[r2SCAN+rVV10] Tl4ErY3S8 (space group R-3m): energy separation between the two highest valence bands = 0.83 eV